With RPA@r2SCAN, we obtain for tetragonal TaRh (P4/mmm) an energy of formation of -0.47 eV per atom.

Calculations on BaScCuTe3 (Cmcm) with r2SCAN+SOC (remark: doubtful: it includes the strain energy of another functional's geometry) yield an energy of formation of -1.36 eV per atom.

With HSE, we obtain for triclinic LiAgIn2Se3S (P1) an energy of formation of -0.79 eV per atom.

With r2SCAN+D3(BJ), we obtain for monoclinic Te3SeO8 (Pm) an energy of formation of -0.97 eV per atom.

With HSE, we obtain for Cs3SO4H (P-43m) an energy of formation of -1.51 eV per atom.

With MS-B86bl, we obtain for trigonal LaScPt2Ge2 (P-3m1) an energy of formation of -1.18 eV per atom.

Calculations on Sr3OSe2 (P-3m1) with SevenNet-l3i5 (machine-learned potential) yield an energy of formation of -2.15 eV per atom.

Calculations on Sr4Bi2O (I4/mmm) with r2SCAN+rVV10 yield an energy of formation of -1.74 eV per atom.

Calculations on rhombohedral RbBiSeTe (R3m) with DFT-LDA yield an energy of formation of -0.69 eV per atom.

With rev-vdW-DF2, we obtain for BaAgGaGe2 (I-4m2) (remark: doubtful: it includes the strain energy of another functional's geometry) an energy of formation of -0.37 eV per atom.

Calculations on Ti5Ga (Cmmm) with DFT-LDA (remark: doubtful: it includes the strain energy of another functional's geometry) yield an energy of formation of -0.23 eV per atom.

With GGA-PBEsol, we obtain for tetragonal ScZnAg2 (P4mm) an energy of formation of -0.20 eV per atom.

Calculations on tetragonal Mn2FeGa (P4/mmm) with HSE (remark: doubtful: it relaxed to a cell whose proportions differ from the given one's by over 8%) yield an energy of formation of -0.09 eV per atom.

Calculations on tetragonal Ti5Pt3 (P-4m2) with rev-vdW-DF2 (remark: doubtful: it includes the strain energy of another functional's geometry) yield an energy of formation of -0.84 eV per atom.

With r²SCAN, we obtain for monoclinic MgCdZnS3 (Cm) an energy of formation of -1.15 eV per atom.

Calculations on hexagonal TiHf4AlC2 (P-6m2) with r2SCAN+SOC yield an energy of formation of -0.66 eV per atom.